Computed values

- amorphous InGaZnO4, In atom (neighbours O at 2.11, 2.17, 2.20, 2.32 and 2.40 Å; H at 1.82 Å; nearest metal Ga at 3.04 Å; 1.82 Å from the defect) at an O vacancy holding one H (charge -1; as H on metal; the missing O was bonded to 2 In and 1 Ga; nearest metals In at 1.9 Å, In at 2.5 Å, Ga at 3.1 Å, Ga at 3.7 Å and Ga at 3.8 Å): r2SCAN (remark: such values missed their lab check, which had only other elements; a learned potential made the glass; it may ionize in a larger cell; metals trap two of the electrons, and in HSE06 such forms are almost never as stable as charge +1) quadrupole coupling C_Q of ¹¹⁵In 358 MHz, field-gradient asymmetry η 0.61